Simulation summary

* Mg2V3O8 (C2/m), +3% biaxial strain in the (001) plane: hybrid DFT (HSE06) theoretical band gap 2.06 eV
* Co3RuNi4Si4 (P-1), +2% biaxial strain in the (100) plane: DFT (LDA) theoretical band gap 0.00 eV
* C5H8F4N2O (C2/c, No. 15): DD-r²SCANH theoretical band gap 9.39 eV
* Zr4FeNiAs2 (Pm): PBEsol+DMFT theoretical band gap 0.00 eV
* Y2Nb2SiO9 (C2/m): hybrid DFT (HSE06) theoretical band gap 1.10 eV
* MgMnSi (P4/nmm, No. 129), -1.2% uniaxial deformation along [001]: hybrid DFT (HSE06) theoretical band gap 0.00 eV
* RbLi2BrCl2 (Immm, No. 71), +0.8% uniaxial deformation along [010]: hybrid DFT (HSE06) theoretical band gap 6.06 eV
* GdYP2 (R-3m, No. 166): DFT (r2SCAN) theoretical band gap 0.00 eV